Relaxed structures from a DFT study of these cases:
- F on N's site with added H near the interface of Al2O3 on GaN(0001)
- F on N's site near the interface of Al2O3 on GaN(0001)

They can include metastable forms and reference structures, such as a clean host or a free molecule. Learned potentials proposed many of the starting structures, and made any amorphous part.

A periodic cell (Al52FGa75H5N74O79, charge +1), relaxed in r2SCAN:
286
Lattice="11.4785 0 0 -0.4415 11.47 0 -0.3313 -0.3754 23.6772" pbc="T T T"
N 2.537 3.982 0.035
N 7.859 5.494 0.038
N 0.795 10.088 0.028
N 8.731 2.451 0.099
N 10.929 4.773 0.071
N 6.539 0.17 0.223
N 0.334 1.682 0.171
N 4.756 6.254 0.154
N 1.685 7.054 0.249
N 6.966 8.548 0.152
N 3.912 9.367 0.171
N 10.043 7.83 0.289
N 9.152 10.883 0.281
Ga 5.161 1.481 0.66
Ga 2.159 2.18 0.673
Ga 10.466 3 0.738
Ga 7.352 3.735 0.664
Ga 4.309 4.461 0.732
Ga 1.209 5.191 0.699
Ga 2.549 10.624 0.727
Ga 8.298 0.728 0.84
Ga 9.576 5.997 0.784
Ga 6.558 6.744 0.767
Ga 3.51 7.576 0.766
Ga 0.331 8.368 0.8
Ga 5.677 9.828 0.812
Ga 10.962 11.337 0.783
Ga 8.684 9.081 0.885
N 1.209 5.191 2.636
N 5.188 1.444 2.656
N 2.111 2.181 2.65
N 10.494 2.96 2.697
N 7.395 3.733 2.67
N 4.298 4.492 2.707
N 9.618 6.018 2.747
N 6.526 6.786 2.736
N 3.451 7.565 2.723
N 2.544 10.615 2.697
N 10.953 11.368 2.727
N 8.289 0.688 2.769
N 0.369 8.324 2.769
N 8.737 9.083 2.814
N 5.656 9.854 2.753
Ga 1.68 6.981 3.06
Ga 3.438 0.93 3.327
Ga 0.35 1.694 3.339
Ga 5.639 3.218 3.323
Ga 2.547 3.947 3.329
Ga 10.932 4.732 3.346
Ga 6.51 0.188 3.357
Ga 8.72 2.481 3.354
Ga 7.842 5.5 3.354
Ga 4.76 6.27 3.356
Ga 10.072 7.798 3.393
Ga 6.962 8.567 3.4
Ga 3.878 9.365 3.351
Ga 0.802 10.126 3.396
Ga 9.18 10.885 3.392
F 1.821 6.395 4.899
N 6.526 0.201 5.308
N 3.445 0.919 5.289
N 0.338 1.722 5.304
N 8.725 2.473 5.314
N 5.644 3.243 5.288
N 2.563 3.892 5.303
N 10.92 4.736 5.314
N 7.86 5.534 5.311
N 4.724 6.316 5.321
N 6.982 8.59 5.346
N 3.907 9.399 5.303
N 0.766 10.209 5.334
N 9.18 10.888 5.344
N 10.132 7.819 5.354
Ga 5.193 1.46 5.945
Ga 7.406 3.75 5.95
Ga 4.309 4.502 5.928
Ga 11.363 -0.028 5.998
Ga 8.284 0.689 5.963
Ga 2.118 2.134 5.975
Ga 10.472 2.948 5.974
Ga 1.176 4.965 6.035
Ga 9.624 6.039 5.977
Ga 6.534 6.801 5.955
Ga 3.534 7.672 6.032
H 1.845 8.028 5.997
Ga 8.754 9.1 5.981
Ga 5.67 9.9 5.959
Ga 2.553 10.636 5.975
Ga 0.295 8.513 6.104
N 8.294 0.678 7.914
N 5.174 1.456 7.891
N 2.094 2.201 7.935
N 10.518 2.966 7.934
N 7.415 3.746 7.898
N 4.314 4.516 7.868
N 1.222 5.273 7.93
N 9.609 6.033 7.921
N 6.543 6.818 7.896
N 3.449 7.576 7.945
N 8.761 9.098 7.927
N 5.633 9.89 7.904
N 2.529 10.629 7.925
N -0.081 -0.078 7.954
N 0.309 8.348 8.021
Ga 8.735 2.459 8.548
Ga 5.638 3.236 8.507
Ga 4.784 6.291 8.515
Ga 6.974 8.624 8.525
Ga 6.513 0.213 8.561
Ga 3.426 0.935 8.592
Ga 0.344 1.682 8.642
Ga 2.586 3.974 8.557
Ga 10.891 4.758 8.595
Ga 7.842 5.531 8.565
Ga 1.672 7.083 8.577
Ga 10.037 7.795 8.629
Ga 3.87 9.388 8.568
Ga 9.191 10.889 8.592
Ga 0.787 10.121 8.659
N 5.632 3.259 10.429
N 4.786 6.322 10.426
N 6.488 0.257 10.503
N 3.399 0.932 10.541
N 8.741 2.46 10.48
N 2.6 3.983 10.504
N 7.817 5.538 10.522
N 6.988 8.672 10.453
N 3.854 9.386 10.495
N 9.217 10.893 10.535
N 0.344 1.645 10.631
N 10.879 4.752 10.555
N 1.696 7.036 10.553
N 10.059 7.758 10.567
N 0.802 10.036 10.606
Ga 1.226 5.225 11.013
Ga 7.392 3.724 11.056
Ga 4.381 4.559 11.081
Ga 6.516 6.874 11.084
Ga 3.492 7.593 11.093
Ga 8.767 9.121 11.115
Ga 5.637 9.931 11.072
Ga 8.279 0.678 11.184
Ga 5.148 1.527 11.173
Ga 2.123 2.218 11.211
Ga 10.474 2.935 11.152
Ga 2.541 10.623 11.23
Ga 9.532 6.024 11.293
Ga 0.337 8.245 11.265
Ga -0.515 11.284 11.323
H 8.306 0.623 12.716
O 1.102 5.042 12.837
O 6.593 7.393 12.843
O 4.789 1.944 12.942
O 7.316 3.373 12.875
O 4.776 4.783 12.917
O 3.888 7.515 12.89
O 9.076 8.976 12.939
O 5.345 10.006 12.883
O 1.834 2.465 13.043
O 10.393 3.014 13.082
O 9.036 6.134 13.141
O -0.25 10.726 13.112
O 2.56 10.843 13.104
O 0.229 7.863 13.165
Al 5.603 3.312 13.749
Al 8.149 7.679 13.68
Al 0.508 3.603 13.796
Al 5.304 8.391 13.814
Al 8.724 2.906 13.892
Al 4.035 6.073 13.919
Al 0.842 6.39 13.945
Al 4.173 10.901 13.943
Al 10.574 9.215 14.086
Al 1.137 11.146 14.327
Al 2.841 2.407 14.527
O 8.654 1.332 14.752
O -0.285 5.237 14.827
O 2.436 6.2 14.757
Al 9.344 5.736 14.92
O 6.969 8.628 14.862
O 5.533 0.481 15.013
O 4.119 3.601 14.994
O 4.257 9.427 14.973
O 5.087 6.862 15.066
O 9.647 7.627 15.107
O 0.423 0.788 15.198
O 3.042 0.752 15.223
O 6.653 2.982 15.225
O 8.976 4.021 15.188
O 0.712 9.622 15.236
O 9.446 10.255 15.234
Al 10.147 0.514 15.38
O 1.36 3.155 15.356
Al 7.024 1.179 15.593
O 7.536 5.95 15.658
Al 7.961 9.648 15.952
Al 6.504 7.324 16.133
Al 7.457 4.228 16.287
Al 4.497 0.85 16.5
Al 2.433 6.506 16.502
Al 0.626 1.998 16.643
Al -0.14 5.09 16.631
O 7.248 11.1 16.562
Al 4.335 3.968 16.723
Al 4.08 9.169 16.662
O 10.319 1.486 16.837
O 2.604 8.224 16.849
O 0.746 6.549 16.864
Al 0.975 9.074 16.888
O 9.742 5.827 16.97
Al 9.618 7.613 17.024
O 7.97 8.278 17.092
O 6.143 1.452 17.209
O 3.804 2.374 17.279
O 5.913 4.534 17.359
O 3.214 5.216 17.416
O 5.332 8.062 17.353
O 10.762 8.905 17.438
O 0.036 3.594 17.518
O 3.98 10.761 17.46
O 8.492 3.828 17.776
Al 9.521 2.454 18.039
Al 7.129 0.368 18.08
O 1.501 1.412 18.134
O 1.552 9.851 18.47
Al 9.056 5.365 18.7
O 8.478 1.18 18.768
Al 3.298 2.318 18.969
O 9.695 7.219 19.01
Al 5.072 7.678 19.064
Al 10.269 9.311 19.114
Al 1.53 -0.022 19.199
Al 5.888 4.639 19.184
O 5.901 10.789 19.252
O -0.633 11.027 19.304
Al 0.31 3.46 19.376
O 2.142 3.676 19.377
Al 2.921 5.327 19.368
O 4.643 6.012 19.422
O 1.659 6.642 19.448
O 3.744 8.81 19.434
O 8.681 10.123 19.365
Al 4.089 10.652 19.356
O 10.547 2.202 19.494
O 10.687 4.949 19.491
O 3.391 0.598 19.593
Al 1.938 8.447 19.645
Al 9.858 0.501 19.68
O 4.813 3.269 19.66
O 7.523 5.218 19.7
Al -0.203 6.671 19.823
O 6.498 8.091 19.94
Al 7.109 9.685 19.865
O 0.109 8.51 20.082
O 1.579 -0.284 21.133
O 6.716 2.051 21.339
O 0.528 3.601 21.303
O 3.037 5.145 21.297
O 3.981 10.622 21.319
O 9.323 0.627 21.414
O 3.415 2.275 21.535
Al 5.238 2.928 21.536
O 5.803 4.758 21.529
O 2.036 8.642 21.471
O 8.934 3.845 21.559
Al 7.593 5.128 21.637
O 10.788 6.326 21.565
O 7.234 9.756 21.638
Al 3.167 0.451 21.662
O 8.019 6.914 21.728
O 4.832 7.636 21.744
O 10.023 9.261 21.745
Al 2.237 3.63 21.816
Al 0.472 9.589 21.75
Al 8.332 2.122 21.886
Al 10.586 4.511 21.853
Al 6.631 8.065 21.884
Al 4.481 5.888 21.963
Al 3.668 9.002 21.988
Al 9.624 7.526 22.136
Al 8.759 10.474 22.137
H -0.02 1.284 22.827
H 6.243 -0.231 22.878
H 1.348 6.729 22.905
N 3.096 0.503 23.64
N 5.26 2.861 23.646

A periodic cell (Al52FGa75H5N74O79, charge +3), relaxed in r2SCAN:
286
Lattice="11.4785 0 0 -0.4415 11.47 0 -0.3313 -0.3754 23.6772" pbc="T T T"
N 2.53 3.99 0.043
N 10.954 4.746 0.032
N 7.818 5.472 0.011
N 0.805 10.119 0.004
N 8.729 2.461 0.1
N 6.92 8.549 0.13
N 6.529 0.169 0.22
N 0.338 1.676 0.169
N 4.754 6.25 0.159
N 1.712 7.033 0.218
N 3.891 9.362 0.166
N 9.142 10.926 0.243
N 10.031 7.825 0.414
Ga 5.15 1.48 0.651
Ga 2.159 2.187 0.666
Ga 10.474 2.983 0.724
Ga 7.327 3.714 0.655
Ga 4.306 4.453 0.721
Ga 1.209 5.195 0.709
Ga 9.542 5.855 0.687
Ga 0.436 8.391 0.688
Ga 2.555 10.641 0.717
Ga 8.28 0.749 0.829
Ga 6.55 6.74 0.751
Ga 3.521 7.571 0.766
Ga 8.576 9.188 0.799
Ga 5.641 9.838 0.803
Ga 10.955 11.342 0.766
Ga 10.03 7.779 2.558
N 5.18 1.433 2.654
N 2.107 2.195 2.655
N 10.501 2.963 2.696
N 7.388 3.72 2.666
N 4.3 4.484 2.702
N 1.214 5.242 2.708
N 9.597 5.947 2.674
N 6.532 6.782 2.722
N 3.447 7.56 2.747
N 0.38 8.333 2.694
N 2.533 10.614 2.697
N 10.948 11.361 2.721
N 8.286 0.682 2.764
N 8.695 9.108 2.751
N 5.645 9.847 2.751
Ga 1.679 7.022 3.091
Ga 3.432 0.934 3.323
Ga 0.351 1.691 3.333
Ga 8.72 2.477 3.347
Ga 5.636 3.203 3.317
Ga 2.554 3.956 3.327
Ga 7.828 5.482 3.342
Ga 4.773 6.25 3.331
Ga 3.87 9.37 3.346
Ga 6.505 0.185 3.351
Ga 10.932 4.727 3.356
Ga 6.948 8.558 3.391
Ga 0.792 10.121 3.37
Ga 9.178 10.886 3.386
H 10.1 7.858 4.544
N 6.518 0.183 5.303
N 3.426 0.926 5.288
N 0.348 1.692 5.301
N 8.733 2.465 5.309
N 5.636 3.223 5.283
N 2.541 3.983 5.299
N 10.933 4.749 5.318
N 7.861 5.507 5.298
N 4.763 6.276 5.294
F 1.638 7.057 5.318
N 6.96 8.581 5.337
N 3.86 9.36 5.306
N 0.79 10.101 5.324
N 9.184 10.871 5.337
N 10.062 7.801 5.549
Ga 5.188 1.446 5.949
Ga 4.322 4.483 5.94
Ga 11.373 -0.059 6.002
Ga 8.282 0.684 5.965
Ga 2.111 2.163 5.978
Ga 10.482 2.925 5.982
Ga 7.397 3.723 5.954
Ga 9.589 5.959 6.027
Ga 6.565 6.781 5.96
Ga 3.673 7.63 6.027
Ga 8.675 9.141 6.036
Ga 5.651 9.894 5.964
Ga 2.552 10.64 5.99
Ga 1.162 5.008 6.082
Ga 0.236 8.512 6.147
N -0.074 -0.106 7.947
N 8.295 0.662 7.91
N 5.174 1.443 7.888
N 2.094 2.196 7.928
N 10.519 2.948 7.932
N 7.415 3.734 7.897
N 4.313 4.505 7.869
N 9.603 6.007 7.946
N 6.541 6.808 7.893
N 3.423 7.565 7.894
N 5.628 9.873 7.9
N 2.527 10.623 7.923
N 1.213 5.253 7.961
N 0.355 8.311 7.995
N 8.758 9.09 7.955
Ga 5.64 3.22 8.517
Ga 4.783 6.276 8.52
Ga 6.513 0.202 8.569
Ga 3.428 0.93 8.598
Ga 0.346 1.664 8.649
Ga 8.734 2.443 8.558
Ga 2.591 3.957 8.575
Ga 10.882 4.729 8.631
Ga 7.83 5.513 8.594
Ga 1.686 7.043 8.608
Ga 10.039 7.773 8.643
Ga 6.966 8.611 8.553
Ga 3.864 9.38 8.57
Ga 9.192 10.885 8.617
Ga 0.799 10.11 8.677
N 5.633 3.247 10.431
N 4.783 6.318 10.421
N 6.487 0.249 10.503
N 3.398 0.917 10.538
N 8.744 2.447 10.484
N 2.604 3.971 10.51
N 7.812 5.529 10.538
N 6.985 8.662 10.468
N 3.852 9.373 10.486
N 9.22 10.886 10.547
N 0.344 1.63 10.627
N 10.878 4.737 10.573
N 1.702 7.023 10.559
N 10.066 7.749 10.565
N 0.799 10.018 10.607
Ga 1.228 5.209 11.029
Ga 7.394 3.709 11.068
Ga 4.385 4.549 11.087
Ga 6.512 6.865 11.109
Ga 3.496 7.588 11.107
Ga 8.768 9.113 11.131
Ga 5.634 9.928 11.084
Ga 8.275 0.668 11.202
Ga 5.144 1.516 11.181
Ga 2.123 2.202 11.213
Ga 10.474 2.917 11.173
Ga 2.54 10.609 11.239
Ga 9.533 6.014 11.312
Ga 0.339 8.232 11.283
Ga -0.513 11.274 11.343
H 8.297 0.6 12.732
O 1.104 5.034 12.844
O 4.766 1.945 12.947
O 7.321 3.35 12.877
O 4.809 4.785 12.909
O 6.596 7.394 12.859
O 3.909 7.521 12.892
O 9.084 8.969 12.946
O 5.333 10.024 12.884
O 1.833 2.451 13.032
O 10.4 3.009 13.095
O 9.042 6.131 13.15
O -0.245 10.724 13.126
O 2.554 10.822 13.101
O 0.23 7.847 13.159
Al 8.154 7.678 13.699
Al 5.613 3.303 13.755
Al 0.522 3.595 13.802
Al 5.309 8.416 13.825
Al 8.729 2.911 13.911
Al 4.072 6.074 13.91
Al 0.862 6.39 13.951
Al 4.16 10.932 13.958
Al 10.578 9.213 14.106
Al 1.144 11.112 14.355
Al 2.87 2.383 14.494
O 2.468 6.186 14.731
O 8.673 1.334 14.76
O -0.261 5.244 14.844
Al 9.365 5.738 14.928
O 6.971 8.639 14.869
O 5.561 0.496 15.012
O 4.131 3.595 14.98
O 4.27 9.45 14.979
O 5.088 6.869 15.086
O 9.632 7.628 15.116
O 3.087 0.723 15.195
O 6.671 2.99 15.225
O 8.975 4.037 15.196
O 0.706 9.564 15.23
O 9.454 10.272 15.246
O 0.461 0.76 15.253
O 1.394 3.138 15.338
Al 10.177 0.532 15.398
Al 7.045 1.189 15.599
O 7.556 5.974 15.694
Al 7.964 9.667 15.951
Al 6.507 7.341 16.148
Al 7.453 4.247 16.289
Al 4.521 0.863 16.498
Al 2.504 6.542 16.457
Al 0.656 2.05 16.65
Al -0.076 5.188 16.641
O 7.252 11.111 16.574
Al 4.317 3.973 16.709
O 0.776 6.72 16.744
Al 4.111 9.204 16.669
O 10.341 1.597 16.807
O 2.674 8.232 16.86
Al 0.958 8.91 16.859
O 9.789 5.841 17.003
Al 9.582 7.617 17.033
O 7.959 8.31 17.113
O 6.155 1.475 17.214
O 3.8 2.376 17.265
O 5.894 4.545 17.348
O 3.18 5.22 17.404
O 5.347 8.085 17.37
O 10.733 8.892 17.437
O 0.155 3.707 17.535
O 4.001 10.785 17.478
O 8.484 3.858 17.788
Al 9.475 2.462 18.036
Al 7.115 0.37 18.084
O 1.515 1.456 18.16
O 1.528 9.813 18.445
Al 9.055 5.374 18.726
O 8.482 1.165 18.759
Al 3.281 2.313 18.951
O 9.673 7.196 19.043
Al 5.061 7.68 19.066
Al 10.286 9.353 19.088
Al 1.545 -0.033 19.159
Al 5.868 4.637 19.167
O 5.912 10.784 19.264
O -0.627 11.063 19.26
Al 0.331 3.462 19.367
O 2.163 3.685 19.416
Al 2.894 5.346 19.36
O 4.62 6.013 19.418
O 1.606 6.651 19.426
O 8.709 10.128 19.443
Al 4.1 10.657 19.366
O 10.535 2.235 19.462
O 3.741 8.816 19.463
O 3.389 0.593 19.595
O 10.662 4.938 19.609
Al 1.925 8.454 19.634
Al 9.874 0.53 19.677
O 4.816 3.254 19.654
O 7.5 5.225 19.707
Al -0.239 6.699 19.875
O 6.496 8.078 19.947
Al 7.117 9.671 19.858
O 0.079 8.54 20.1
O 1.571 -0.287 21.115
O 6.712 2.043 21.349
O 0.531 3.557 21.305
O 3 5.176 21.31
O 3.978 10.627 21.333
O 9.342 0.655 21.41
O 3.417 2.277 21.548
Al 5.23 2.919 21.509
O 5.777 4.752 21.531
O 2.019 8.629 21.468
Al 3.158 0.455 21.642
O 8.916 3.852 21.567
Al 7.566 5.121 21.61
O 10.79 6.359 21.632
O 7.223 9.752 21.64
O 4.817 7.63 21.745
Al 0.466 9.595 21.722
Al 2.236 3.63 21.797
Al 10.589 4.509 21.762
O 8.015 6.911 21.771
O 10.017 9.241 21.821
Al 8.329 2.13 21.881
Al 6.611 8.062 21.858
Al 4.463 5.887 21.957
Al 3.654 8.997 21.966
Al 8.755 10.488 22.086
Al 9.605 7.527 22.202
H -0.012 1.285 22.823
H 6.231 -0.233 22.875
H 1.416 6.664 22.872
N 3.088 0.51 23.637
N 5.249 2.852 23.648

A periodic cell (Al52FGa75H5N74O79, charge +1), relaxed in r2SCAN:
286
Lattice="11.4785 0 0 -0.4415 11.47 0 -0.3313 -0.3754 23.6772" pbc="T T T"
N 2.539 3.971 0.012
N 10.934 4.736 0.011
N 7.819 5.472 0.013
N 8.722 2.451 0.1
N 6.92 8.544 0.131
N 6.528 0.162 0.227
N 0.334 1.67 0.166
N 4.75 6.248 0.154
N 1.704 7.03 0.188
N 3.893 9.358 0.166
N 9.142 10.912 0.251
N 10.021 7.818 0.384
Ga 5.151 1.477 0.666
Ga 2.157 2.179 0.671
Ga 10.469 2.978 0.735
Ga 7.329 3.715 0.67
Ga 4.301 4.454 0.732
Ga 1.204 5.174 0.666
Ga 9.547 5.872 0.703
Ga 0.414 8.386 0.683
Ga 2.553 10.632 0.731
Ga 8.28 0.737 0.845
Ga 6.542 6.737 0.773
Ga 3.509 7.566 0.776
Ga 8.588 9.162 0.814
Ga 5.64 9.829 0.826
Ga 10.958 11.333 0.78
N 2.106 2.182 2.649
N 1.204 5.184 2.597
N 0.377 8.345 2.643
N 5.184 1.438 2.657
N 10.492 2.946 2.693
N 7.387 3.723 2.671
N 4.295 4.492 2.702
N 9.6 5.944 2.682
N 6.516 6.782 2.735
N 3.428 7.56 2.731
Ga 10.034 7.778 2.658
N 2.541 10.612 2.695
N 10.952 11.351 2.722
N 8.284 0.674 2.769
N 8.694 9.104 2.756
N 5.643 9.841 2.76
Ga 1.654 6.982 3.049
Ga 3.433 0.931 3.334
Ga 0.349 1.681 3.348
Ga 5.628 3.215 3.334
Ga 2.54 3.956 3.317
Ga 6.502 0.178 3.372
Ga 8.715 2.471 3.364
Ga 10.944 4.71 3.371
Ga 7.821 5.491 3.366
Ga 4.742 6.27 3.388
Ga 6.948 8.557 3.42
Ga 3.865 9.358 3.396
Ga 0.802 10.109 3.4
Ga 9.184 10.882 3.403
H 10.413 7.887 4.624
F 0.937 6.574 4.758
N 6.523 0.192 5.316
N 3.436 0.961 5.291
N 0.343 1.677 5.309
N 8.708 2.451 5.317
N 5.628 3.256 5.292
N 2.521 3.99 5.289
N 10.871 4.66 5.335
N 7.845 5.54 5.312
N 4.681 6.35 5.333
N 3.909 9.402 5.329
N 0.81 10.124 5.335
N 9.194 10.871 5.344
N 7.006 8.591 5.354
N 10.21 7.826 5.614
Ga 4.296 4.54 5.933
Ga 8.284 0.669 5.971
Ga 5.196 1.467 5.951
Ga 2.102 2.184 5.97
Ga 10.463 2.895 5.99
Ga 7.399 3.747 5.955
Ga 1.133 5.06 6.042
Ga 9.614 5.995 6.004
Ga 6.494 6.814 5.964
Ga 3.258 7.662 6.03
Ga 8.775 9.102 6.025
Ga 5.659 9.877 5.975
Ga 2.579 10.658 5.976
Ga -0.517 11.367 6.004
Ga 0.669 8.344 6.15
N 8.308 0.669 7.92
N 5.186 1.459 7.894
N 2.101 2.209 7.929
N 10.522 2.947 7.946
N 7.422 3.745 7.903
N 4.318 4.523 7.873
N 9.616 6.02 7.941
N 6.557 6.819 7.903
N 5.653 9.891 7.919
N 2.547 10.64 7.929
N -0.061 -0.097 7.958
N 1.217 5.272 7.956
N 3.472 7.592 7.99
N 8.777 9.096 7.959
N 0.38 8.331 8.067
Ga 5.641 3.242 8.508
Ga 4.792 6.309 8.514
Ga 6.988 8.621 8.542
Ga 6.524 0.212 8.566
Ga 3.436 0.94 8.589
Ga 0.354 1.669 8.639
Ga 8.738 2.452 8.555
Ga 2.589 3.98 8.555
Ga 10.896 4.742 8.609
Ga 7.848 5.531 8.575
Ga 1.72 7.068 8.632
Ga 10.083 7.793 8.617
Ga 3.887 9.386 8.574
Ga 9.209 10.885 8.607
Ga 0.814 10.112 8.673
N 5.641 3.258 10.434
N 4.804 6.321 10.436
N 6.499 0.262 10.511
N 3.408 0.932 10.541
N 8.749 2.457 10.489
N 2.611 3.981 10.507
N 7.827 5.535 10.534
N 7.002 8.67 10.47
N 3.868 9.396 10.509
N 0.352 1.64 10.63
N 10.889 4.743 10.568
N 1.719 7.024 10.604
N 10.079 7.754 10.568
N 0.816 10.036 10.624
N 9.232 10.895 10.55
Ga 1.237 5.215 11.025
Ga 7.4 3.722 11.06
Ga 4.391 4.561 11.078
Ga 6.529 6.871 11.096
Ga 3.516 7.599 11.1
Ga 8.787 9.116 11.117
Ga 5.651 9.935 11.076
Ga 8.289 0.676 11.195
Ga 5.153 1.528 11.175
Ga 2.131 2.215 11.2
Ga 10.483 2.928 11.156
Ga 2.554 10.624 11.24
Ga 9.546 6.022 11.292
Ga 0.353 8.241 11.272
Ga -0.5 11.283 11.336
H 8.317 0.625 12.728
O 1.1 5.026 12.847
O 7.323 3.362 12.881
O 4.797 4.782 12.919
O 6.612 7.387 12.86
O 3.925 7.532 12.898
O 9.094 8.98 12.948
O 5.373 10.021 12.891
O 4.776 1.947 12.952
O 1.84 2.447 13.032
O 10.403 3.003 13.094
O 9.052 6.133 13.148
O -0.237 10.737 13.134
O 2.574 10.837 13.118
O 0.231 7.859 13.174
Al 5.613 3.31 13.75
Al 8.171 7.681 13.685
Al 0.526 3.584 13.792
Al 5.329 8.406 13.814
Al 8.734 2.907 13.899
Al 4.069 6.082 13.906
Al 0.856 6.388 13.94
Al 4.19 10.91 13.943
Al 10.591 9.222 14.091
Al 1.153 11.128 14.354
Al 2.871 2.389 14.494
O 2.463 6.193 14.729
O 8.665 1.336 14.766
O -0.268 5.251 14.846
Al 9.363 5.734 14.919
O 6.981 8.63 14.869
O 5.546 0.493 15.016
O 4.131 3.59 14.993
O 4.288 9.438 14.976
O 5.093 6.858 15.089
O 9.632 7.624 15.12
O 3.062 0.746 15.228
O 0.452 0.771 15.243
O 6.662 2.988 15.23
O 8.974 4.031 15.192
O 0.715 9.585 15.24
O 9.458 10.27 15.249
O 1.389 3.146 15.338
Al 10.172 0.532 15.391
Al 7.034 1.188 15.596
O 7.556 5.963 15.702
Al 7.97 9.66 15.95
Al 6.511 7.334 16.143
Al 7.453 4.239 16.288
Al 4.503 0.861 16.499
Al 2.493 6.535 16.457
Al 0.654 2.042 16.644
Al -0.084 5.174 16.638
O 7.243 11.101 16.565
Al 4.32 3.968 16.717
Al 4.113 9.193 16.663
O 10.336 1.581 16.81
O 0.775 6.694 16.77
O 2.667 8.23 16.85
Al 0.963 8.936 16.865
O 9.785 5.837 17.008
Al 9.59 7.615 17.024
O 7.964 8.304 17.112
O 6.149 1.465 17.214
O 3.802 2.377 17.286
O 5.898 4.535 17.357
O 3.184 5.219 17.402
O 5.351 8.079 17.366
O 10.74 8.89 17.439
O 0.142 3.69 17.529
O 3.999 10.775 17.469
O 8.485 3.848 17.786
Al 9.478 2.454 18.036
Al 7.114 0.36 18.077
O 1.497 1.444 18.157
O 1.533 9.816 18.446
Al 9.055 5.371 18.721
O 8.478 1.16 18.753
Al 3.307 2.315 18.978
O 9.677 7.206 19.042
Al 5.064 7.676 19.063
Al 10.274 9.329 19.097
Al 1.539 -0.034 19.164
Al 5.875 4.636 19.178
O 5.907 10.779 19.259
O -0.632 11.043 19.273
Al 0.331 3.453 19.361
O 2.165 3.68 19.403
Al 2.901 5.341 19.359
O 4.624 6.009 19.407
O 1.616 6.644 19.43
O 3.74 8.809 19.44
O 8.694 10.123 19.409
Al 4.095 10.648 19.359
O 10.534 2.223 19.463
O 3.391 0.584 19.581
O 10.666 4.935 19.58
Al 1.928 8.45 19.634
Al 9.866 0.515 19.674
O 4.827 3.253 19.661
O 7.506 5.226 19.703
Al -0.233 6.689 19.867
O 6.495 8.077 19.944
Al 7.113 9.67 19.86
O 0.089 8.529 20.095
O 1.576 -0.287 21.107
O 6.71 2.032 21.341
O 0.531 3.563 21.288
O 3.013 5.163 21.296
O 3.977 10.617 21.322
O 9.331 0.642 21.404
O 3.418 2.264 21.519
Al 5.235 2.915 21.531
O 8.908 3.84 21.549
O 5.781 4.753 21.522
O 2.027 8.633 21.459
Al 7.568 5.12 21.625
O 10.778 6.345 21.61
O 7.224 9.75 21.636
Al 3.161 0.444 21.654
O 4.814 7.627 21.733
Al 0.468 9.596 21.724
Al 2.239 3.621 21.789
Al 10.579 4.497 21.77
O 8.008 6.91 21.756
O 10.009 9.24 21.789
Al 8.323 2.121 21.889
Al 6.608 8.059 21.87
Al 4.464 5.883 21.967
Al 3.655 8.994 21.981
Al 8.752 10.482 22.104
Al 9.601 7.521 22.192
H -0.017 1.276 22.822
H 1.417 6.68 22.844
H 6.23 -0.242 22.882
N 3.092 0.502 23.633
N 5.248 2.851 23.641
N 0.472 9.741 23.664
